First-principles data

## HfZrCu intermetallic in P4/nmm, #129
r2SCAN results
volumetric mass density: 9.75 g/cm3
formation energy with respect to competing phases: 0 meV per atom
E_coh per atom: 5.46 eV/atom
Fermi-level density of states: 0.47 per eV per atom

## hafnium trisulphide in P2_1/m, #11
r²SCAN+rVV10 results
magnetization M: 0.00 μB per atom